First-principles data

r²SCAN on r²SCAN+rVV10 geometries predicts that a Ti atom (in Cl3Ti; bonded to 3 Cl, and to 3 O of the surface) of the adsorbed product of the step O-H* + TiCl4 → O-TiCl3* + HCl on (0001) face of hexagonal-phase La2O3 after hydroxylation, with OH at an areal density of 10.0 nm⁻² (coverage = 0.83/nm2) (remark: one of several forms of this termination; the surface is metastable, as it has a lower form; the product may have lower forms) has a Bader effective charge of titanium in the ground state of 2.19 e.

optB88-vdW//rev-vdW-DF2 gives AlH(CH3)2* → Al(CH3)2* + H* on Al/Ni-terminated NiAl(110) with 3.0 EtCp/nm² preadsorbed (supercell area of 1.64 nm²) (remark: this method puts whole depositions too far uphill) a ΔEr (each adsorbed species calculated separately) of 0.17 eV.